Computed values

a free-standing (111) film of 4 cation layers cut from cubic P-43m HfO2, bare, held to its symmetry by r2SCAN on r2SCAN+rVV10 geometries (remark: not checked against measurements) -> energy of the crystal that it was cut from relative to the bulk monoclinic (P21/c) phase 176.4 meV per cation